Pt₃Cs₂S₂Se₂ [Fmm2], (110) facet, 5.6 Å thin film
functional: PBE0@PBE
remark: doubtful: the step to a band edge, which was taken from another method's bands, may not hold here
calculated min. direct gap: 1.767 eV

TlCsClI [P4mm]
functional: DFT-PBE
cell volume per atom: 48.2 Å³ per atom

Pb₄GeSeTe₄ [R3m]
functional: MS2
hole effective mass (harmonic mean over directions): 0.171 m₀

NbTaNa₂O₆ [R3]
functional: DFT-PBE
electron effective mass m*: 0.72 m₀